Calculations on LiLuW2O8 (space group P2/c) with DFT (r2SCAN) yield a hole effective mass m_h* at 20° to the [10−1] axis of 2.6 m_e, an effective mass of holes in the b direction of 2.7 m_e and a hole effective mass m_h* at 23° to the [101] axis of 9.9 m_e.